| formula | space group | case | method | remark | result | observed |
|---|---|---|---|---|---|---|
| cubic TaC | - | - | r²SCAN+rVV10 | - | density of states N(E) averaged over approximately EF ± 0.2 eV 0.294 states/eV per atom; average vF 10.21 10⁵ m/s | - |
| Fe4CoPt3 | P4/mmm | on the lattice of Fe4CoNi3 | PBEsol | - | net magnetization 1.25 μB/atom | - |
| Ti6Co5Cu | Immm, orthorhombic | - | MACE-MPA-0 (machine-learned potential) | - | frequency of the lowest Γ-point optical mode (negative values denote imaginary frequencies) 36.04 cm-1 | - |
| Sc2TiO | P63/mmc, hexagonal | - | MACE-MPA-0 (machine-learned potential) | - | E_form -1.47 eV/atom | - |
| B7NP6 | R3m, rhombohedral | - | HSE06 | - | computed minimum vertical band gap 1.834 eV | - |
| Mn3Sn | P63/mmc, hexagonal | at 2 GPa | HSE06 | - | computed band gap 0.00 eV | - |
| ordered WS1.5Te0.5 | - | ultrathin sheet | GAM | doubtful | electron affinity χ 4.09 eV | - |
| Co5Al4 | I4/mmm, tetragonal | -3% biaxial strain in the (001) plane | PBEsol | - | a 7.363 angstrom; c-axis lattice parameter 3.806 angstrom; ρ_calc 6.479 g/cm3; mean distance to the closest neighbouring atom 2.323 angstrom; shortest Al–neighbor distance in the first coordination shell 2.255 angstrom; longest Al–neighbour distance in the first coordination sphere 2.487 angstrom | - |
| alpha-PbO2-type SnO2 | Pbcn, orthorhombic | +2.4% uniaxial strain along [001], other dimensions held | r2SCAN | - | energy at which optical absorption first reaches 10 per micrometre 3.870 eV; R at 589 nm 13.21 %; 589 nm refractive index 2.137; k (589 nm) 0.094; 193 nm refractive index 2.131; k (193 nm) 0.687 | unstrained SnO2 (P42/mnm): refractive index = 2 (mean index) |
| Pt5GaAs | P4/mmm | - | PBEsol | without LO-TO splitting | highest optical phonon frequency at Γ 246 cm-1 | - |
| GaCu2Ag | P4/mmm, tetragonal | - | PBEsol | doubtful | a 4.011 angstrom; c-axis lattice parameter 3.367 angstrom | - |
| CdZn2O3 | I-4m2, tetragonal | on the lattice of MgZn2O3 | r2SCAN | - | computed band gap 0.62 eV | - |
| Pb4ZnS5 | I4 | - | HSE06 | - | computed band gap 1.66 eV | - |
| CaCrRh2 | P4/mmm, tetragonal | at 6 GPa | SevenNet-l3i5 (machine-learned potential) | - | V/N 15.8 A^3/atom | - |
| Lu2S3 | R-3m, rhombohedral | -1% biaxial strain in the (0001) plane | r²SCAN+D3(BJ) | - | electron effective mass m* 0.56 m0 | - |
| ordered In0.6Al0.4P | P4/mmm, tetragonal | - | PET-OMat-S (machine-learned potential) | without LO-TO splitting | highest optical phonon frequency at Γ 422 cm-1 | - |
| ullmannite-type IrBiSe | - | -0.8% uniaxial strain along [111] | MS1 | - | direction-averaged hole mass mh (harmonic mean) 0.339 m0 | - |
| Y4CoIrPd | P2/m, monoclinic | - | HSE06 | - | E_form -0.56 eV/atom | - |
| Co6Ge5Al | Cmmm, orthorhombic | - | PBEsol | - | E_form -0.20 eV/atom | - |
| Zn2Si2PSb2As | C2 | +3% biaxial strain in the (001) plane | r²SCANh | - | computed minimum vertical band gap 0.928 eV | - |
| Pb6S5 | C2/m, monoclinic | - | PBEsol | - | a 7.078 angstrom; length of lattice vector b 12.29 angstrom; c-axis lattice parameter 7.158 angstrom; ρ_calc 7.936 g/cm3; mean distance to the closest neighbouring atom 2.909 angstrom; β angle of the conventional unit cell 109.3 deg | - |
| SbGaO3 | Cm, monoclinic | - | DSH | - | computed minimum vertical band gap 4.898 eV; 50th-percentile optical transition energy 8.964 eV | - |
| AuAlS2 | P42/m | - | r²SCAN+D3(BJ) | doubtful: it relaxed to a cell whose proportions differ from the given one's by over 8% | electron effective mass m* 0.51 m0 | - |
| ordered InAs0.4Sb0.6 | R-3m, rhombohedral | - | r2SCAN | - | a 4.137 angstrom; c-axis lattice parameter 52.89 angstrom; ρ_calc 6.922 g/cm3; mean distance to the closest neighbouring atom 2.923 angstrom | - |